Computed values

ScCu3 (Pmmn) | r2SCAN | density 7.05 g/cc | ΔE vs. competing phases 35 meV/atom | cohesive energy per atom 4.12 eV/atom | total density of states (TDOS) at E$_{F}$ 0.42 per eV per atom
holmium nickel oxide perovskite (No. 62), (001) slab | r2SCAN | E$_{surf}$ 1.63 J m⁻²
CoNiSi (No. 62), double counting: fixed, kelvin: 600 | r2SCAN+DMFT at 600 K with a fixed double counting, paramagnetic | calculated paramagnetic-phase band gap from dynamical mean-field theory 0.0 eV
K$_{2}$BaO$_{2}$ (No. 164) | HISS | band gap calculated with HISS 4.31 eV | calculated difference between the lowest direct and fundamental band gaps (E$_{dir}$ − E$_{g}$) in HISS 0.40 eV
hafnium molybdate (No. 12) | r2SCAN+rVV10 | maximum directional lattice thermal conductivity at 300 K from the Boltzmann transport equation with r2SCAN 3.07 W m⁻¹ K⁻¹
Pt$_{4}$Ag (No. 166) | r2SCAN | formation energy from the elements -0.01 eV/atom
MnFeCo2 (P4/mmm), compare: elements | RPBE | V$_{0}$ (RPBE) 11.99 Å³ per atom | E$_{form}$ (GGA-RPBE) -0.089 eV/atom | maximum local magnetic moment (RPBE) 2.97 Bohr magnetons
1T-hafnium disulphide (No. 164), (0001) slab | r2SCAN+rVV10 | E$_{surf}$ 0.16 J m⁻²
ordered KTe$_{0.5}$S$_{1.5}$ (No. 14) | Boltzmann equation in the hybrid HSE06 | coherence fraction κ$_{C}$/κ$_{L}$ at 300 K (HSE06, BTE) 28.12 % | κ$_{ph}$ anisotropy ratio (max/min, 300 K, HSE06-BTE) 1.92 | κ$_{L}$ along the lowest-κ$_{L}$ direction (HSE06, 300 K) 0.361 W m⁻¹ K⁻¹ | phonon ⟨Γ/ω⟩ at 300 K (HSE06, BTE) 5.80 % | average κ$_{L}$ at 300 K (HSE06, BTE) 0.54 W m⁻¹ K⁻¹
RhBO$_{3}$ (No. 167) | r2SCAN | maximum directional lattice thermal conductivity at 300 K from the Boltzmann transport equation with r2SCAN 65.61 W m⁻¹ K⁻¹ | increase in κ$_{L}$ from natural abundance to isotopically pure at 300 K in r2SCAN 0.5 %
In$_{4}$Sb$_{3}$Se (No. 121), (100) slab | r2SCAN+rVV10 | E$_{surf}$ 0.40 J m⁻²
dirubidium chromate (No. 62) | r2SCAN | formation energy from the elements -2.15 eV/atom; vs experiment: formation enthalpy -338 kcal/mol (298 K)
ScAl(BO$_{3}$)$_{2}$ (No. 148) | DD-RSH-CAM | calculated band gap E$_{g}$ 8.70 eV
zinc-blende Ge$_{0.5}$Si$_{0.5}$ | Boltzmann equation in r2SCAN | ratio of maximum to minimum directional lattice thermal conductivity at 300 K from the Boltzmann transport equation with the r2SCAN functional 1.00 | minimum over directions of the lattice thermal conductivity κ$_{l}$ at 300 K from r2SCAN Boltzmann transport 135.14 W m⁻¹ K⁻¹ | mean phonon Γ/ω (r2SCAN, 300 K) 0.2 % | BTE-calculated mean phonon thermal conductivity κ$_{ph}$ at 300 K using the r²SCAN functional 135.14 W m⁻¹ K⁻¹
LaTl2Bi2 (Cmcm) | r2SCAN+rVV10 | density 10.09 g/cc | ΔE vs. competing phases 17 meV/atom | cohesive energy per atom 3.33 eV/atom | total density of states (TDOS) at E$_{F}$ 0.34 per eV per atom
Zn$_{2}$GeSiN$_{4}$ (No. 4) | r2SCAN | magnetization M 0.00 Bohr magnetons per atom
GaPSe$_{2}$S$_{2}$ (No. 5) | r2SCAN+rVV10 | density 3.73 g/cc | ΔE vs. competing phases 2 meV/atom | cohesive energy per atom 3.45 eV/atom
NiPt2 (Pnma) | r2SCAN | maximum magnetic moment on an individual atom 1.10 Bohr magnetons | μ$_{0M}$ 0.45 T | Fermi-level spin polarization magnitude 37 % | min(E$_{non}$-FM) − E$_{FM}$ 31 meV per magnetic atom
MgTeO$_{4}$ (No. 13) | AMSET without the carriers' screening of phonons (r2SCAN's bands fitted to HSE06's, with spin-orbit coupling) | POP share of the total hole scattering rate at 900 K (pure crystal) 96 % | AMSET peak σS² along the most favorable axis divided by σS² along the least favorable axis at equal p-type doping and 900 K 5.0 | p-type PF_max (AMSET, best axis, 900 K) 4.3 μW/(cm K²) | p-type conductivity at p = 10¹⁹ cm⁻³ and 900 K (AMSET) 0.00 S/cm | AMSET carrier mobility at a p-type doping level of 10¹⁹ cm⁻³ and T = 900 K 0.0 cm² V⁻¹ s⁻¹
YHfNi (No. 63) | r2SCAN+rVV10 | elastic shear modulus 33 GPa | Young modulus 87 GPa
ordered Mg$_{0.25}$Zn$_{0.75}$O (No. 31), (010) slab | r2SCAN+rVV10 | E$_{surf}$ 1.32 J m⁻²
SrCa$_{2}$Lu$_{6}$O$_{12}$ (No. 174) | r2SCAN | maximum directional lattice thermal conductivity at 300 K from the Boltzmann transport equation with r2SCAN 3.87 W m⁻¹ K⁻¹
TaW7 (Im-3m) | r2SCAN | magnetization M 0.00 Bohr magnetons per atom
SrCa$_{2}$Si$_{6}$ (No. 12) | r2SCAN | elastic shear modulus 39 GPa | Young modulus 97 GPa
LaPd$_{8}$Cu$_{4}$ (No. 139) | r2SCAN | formation energy from the elements -0.34 eV/atom
chalcopyrite MgSnAs$_{2}$, temperature: 300, mass of: Mg, mass: 9.0 | Boltzmann equation in r2SCAN, with Mg's mass set to 9 | r2SCAN Boltzmann-transport lattice thermal conductivity κ$_{lat}$ at 300 K, averaged over x, y and z, with the mass of one element artificially changed 14.07 W m⁻¹ K⁻¹ | largest eigenvalue of κ$_{lat}$ (r2SCAN, phonon BTE, T = 300 K, one element's mass altered) 14.49 W m⁻¹ K⁻¹ | κ$_{lat}$ along the lowest-conductivity axis (T = 300 K, BTE, r²SCAN, mass of one atomic species changed) 13.86 W m⁻¹ K⁻¹ | r2SCAN-BTE phonon thermal conductivity anisotropy factor (highest/lowest direction) at 300 K after changing the atomic mass of one element 1.04 | κ$_{lat}$ (avg., isotopically pure, 300 K, r2SCAN-BTE, mass of one element modified) 14.46 W m⁻¹ K⁻¹ | average phonon linewidth-to-frequency ratio at 300 K from the r2SCAN Boltzmann transport equation with the mass of one element modified 0.52 %
Cu$_{2}$CdSiSe$_{2}$S$_{2}$ (No. 5) | r2SCAN | phononic thermal conductivity κ$_{ph}$ parallel to the crystallographic a axis at 300 K from the BTE at the r2SCAN level 3.05 W m⁻¹ K⁻¹ | κ$_{L}$ along b at 300 K (r2SCAN, phonon BTE) 3.39 W m⁻¹ K⁻¹ | κ$_{L}$ along c at 300 K (r2SCAN-BTE) 3.54 W m⁻¹ K⁻¹ | thermal-conductivity-weighted median phonon mean free path at 300 K from r2SCAN BTE calculations 122.7 nm | isotropic average of the lattice thermal conductivity tensor at 300 K without isotopic disorder (phonon Boltzmann equation, r2SCAN meta-GGA) 3.32 W m⁻¹ K⁻¹ | four-phonon contribution to the total scattering rate of heat-carrying phonons at 300 K (BTE, r2SCAN) 15.0 %
K$_{5}$Na$_{3}$Nb$_{5}$W$_{3}$O$_{24}$ (No. 1), (001) slab | r2SCAN | E$_{surf}$ 0.93 J m⁻²
ZrBi (Cmcm), (041) surface | r2SCAN+D4 | electron work function 4.11 eV
NaFe4As12 (Im-3) | r2SCAN | maximum magnetic moment on an individual atom 1.16 Bohr magnetons | μ$_{0M}$ 0.00 T | Fermi-level spin polarization magnitude 0.00 % | min(E$_{non}$-FM) − E$_{FM}$ -6 meV per magnetic atom
Sc$_{2}$AgSi$_{2}$ (No. 127) | r2SCAN | formation energy from the elements -0.66 eV/atom
WAl (No. 129) | r2SCAN | density 11.41 g/cc | ΔE vs. competing phases 27 meV/atom | cohesive energy per atom 5.90 eV/atom | total density of states (TDOS) at E$_{F}$ 0.40 per eV per atom